r2SCAN run on Ag dopant at the fcc-Cu Σ27[1-10](115) STGB, replacing Cu at the most compressed boundary site, coverage of one solute atom per 1.00 nm² (remark: this method missed its lab check) finished: segregation energy from a substitutional site in bulk Cu (negative if bound) = 0.22 eV